Computed values

near-interface Ge dangling bond with three O back-bonds at GeO2/Ge(001), 3.7 Å into the amorphous GeO2 from interface 2, total charge 0, reaction: Ge-H + HF → Ge-F + H2; r2SCAN+rVV10 (remark: one path at one site in one model; not checked against measurements); forward barrier: 1.83 eV; reverse barrier: 1.71 eV; reaction energy (final less initial state): 0.12 eV